First-principles data

- B8 BaO, (11-20) surface plane, 7.5 Å slab: HSE06 surface energy 0.47 J/m²
- TiPdSi (space group P-62m), (10-10) surface, 9.2 Å film: r2SCAN+SOC surface energy 2.16 J/m²
- ZrMoGe (space group Pnma), (010) surface plane, 7.1 Å slab: r2SCAN surface energy 2.33 J/m²
- Ni4Zn (space group I4/m), (110) surface plane, 11.7 Å slab: HSE06 (remark: doubtful: it includes the strain energy of another functional's geometry) surface energy 1.72 J/m²
- La5RuSn2 (space group Pbam), (010) surface plane, 12.5 Å slab: HSE12s (remark: doubtful: it includes the strain energy of another functional's geometry) surface energy 0.85 J/m²
- Pd7SnP2 (space group Fmmm), (110) surface plane, 4.0 Å slab: BEEF-vdW (remark: doubtful: it includes the strain energy of another functional's geometry) surface energy 1.05 J/m²
- Sc5PdNi4 (space group P4/mmm), (110) surface plane, 4.5 Å slab: r2SCAN surface energy 1.31 J/m²
- SrMgAgZn (space group R3m), (11-20) surface, 4.7 Å film: WC (remark: doubtful: it includes the strain energy of another functional's geometry) surface energy 0.87 J/m²
- ordered Ba0.75Ca0.25 (space group P-6m2), (11-20) surface plane, 8.4 Å slab: HSEsol (remark: doubtful: it includes the strain energy of another functional's geometry) surface energy 0.34 J/m²
- Sc6Zr2Ag (space group P-62m), (10-10) surface, 21.8 Å film: PET-OMat-S (machine-learned potential) surface energy 1.32 J/m²
- InSb2Se (space group P-1), (010) surface plane, 13.9 Å slab: LDA (remark: doubtful: it includes the strain energy of another functional's geometry) surface energy 0.12 J/m²
- CaAg2GeF8 (space group Cmmm), (010) surface plane, 11.4 Å slab: MS-B86bl (remark: doubtful: it includes the strain energy of another functional's geometry) surface energy 0.01 J/m²
- Ca3Ag2Ge4 (space group C2/m), (010) surface plane, 4.4 Å slab: BEEF-vdW (remark: doubtful: it includes the strain energy of another functional's geometry) surface energy 0.75 J/m²
- NaLiZnO2 (space group C2/m), (100) surface plane, 5.3 Å slab: r2SCAN surface energy 0.55 J/m²
- LuScO2 (space group R-3m), (11-20) surface plane, 5.2 Å slab: MS-B86bl (remark: doubtful: it includes the strain energy of another functional's geometry) surface energy 1.14 J/m²
- CaNiRuGe2 (space group I-4m2), (100) surface, 4.0 Å film: r2SCAN+rVV10 surface energy 1.69 J/m²
- LiCaGaF6 (space group P312), (11-20) surface plane, 10.2 Å slab: PBEsol surface energy 0.66 J/m²
- ScNiP (space group Pnma), (100) surface, 12.5 Å film: r2SCAN surface energy 2.23 J/m²
- Y3Sc7 (space group C2/m), (010) surface plane, 9.4 Å slab: BEEF-vdW (remark: doubtful: it includes the strain energy of another functional's geometry) surface energy 1.11 J/m²
- Ni4Au3 (space group I4/mmm), (001) surface plane, 12.1 Å slab: PBEsol surface energy 1.11 J/m²
- La3Zn2Al (space group P4/mmm), (110) surface plane, 13.0 Å slab: r2SCAN surface energy 0.84 J/m²
- Zr3RhGa5 (space group P-62m), (10-10) surface, 22.9 Å film: PBEsol surface energy 1.67 J/m²
- L10 VRh, (110) surface plane, 21.0 Å slab: WC (remark: doubtful: it includes the strain energy of another functional's geometry) surface energy 2.85 J/m²
- CoPTe (space group Pca2_1), (100) surface plane, 5.8 Å slab: SevenNet-0 (machine-learned potential) surface energy 0.48 J/m²
- HfNiGe2 (space group P4/nmm), (100) surface plane, 3.8 Å slab: HSE06 (remark: doubtful: it includes the strain energy of another functional's geometry) surface energy 1.62 J/m²
- Ti6AuAs2 (space group P-62m), (10-10) surface, 12.1 Å film: PBEsol surface energy 2.08 J/m²
- SrZn2P2 (space group I4/mmm), (100) surface plane, 11.7 Å slab: r2SCAN surface energy 0.93 J/m²
- ordered CoGa0.8Al0.2 (space group P4/mmm), (110) surface plane, 8.0 Å slab: PET-OMat-S (machine-learned potential) surface energy 1.48 J/m²
- Hf2PdCu2 (space group P4/mbm), (100) surface, 13.6 Å film: vdW-DF-C09 (remark: doubtful: it includes the strain energy of another functional's geometry) surface energy 2.36 J/m²
- BaCa4Zn (space group P4/mmm), (110) surface, 8.1 Å film: LDA (remark: doubtful: it includes the strain energy of another functional's geometry) surface energy 0.53 J/m²
- ZrCuSn (space group Pnma), (010) surface plane, 8.6 Å slab: LDA (remark: doubtful: it includes the strain energy of another functional's geometry) surface energy 1.88 J/m²
- Pt5PdZn4 (space group P4/mmm), (110) surface plane, 7.9 Å slab: r2SCAN surface energy 1.79 J/m²